Simulation summary

| crystal | case | method | calculated E_g [eV] | experimental value |
|---|---|---|---|---|
| body-centered cubic Au(1 1 1) | 7.5 Å thick film | DFT-PBE | 0.00 | bulk Au (Fm-3m): band gap 0 eV (a metal, no gap) |